Computed values

GaBaSbO (space group R3m); DFT (r2SCAN); mean electron effective mass 0.09 m_e
Mg2CaLi6O6 (space group R-3); DFT (r2SCAN); mean electron effective mass 0.56 m_e
gamma′-GaSe (space group R-3m); r2SCAN+D4; mean electron effective mass 0.16 m_e; vs measured: GaSe (hexagonal, P63/mmc): electron mass = 1.6 m_e (along c)
PaLi5O5 (space group C2/m); DFT (r2SCAN); mean electron effective mass 3.31 m_e
Pb3BaSe4 (space group I4/mmm); r2SCAN+rVV10; mean electron effective mass 0.19 m_e
In2TeSe2 (space group Cm); r2SCAN+rVV10; mean electron effective mass 0.13 m_e
NbO2Cl (space group P21/m); r2SCAN+rVV10; mean electron effective mass 0.79 m_e
ZrSeS (space group P2_1/m); HSE06 with spin-orbit coupling where it matters; mean electron effective mass 0.73 m_e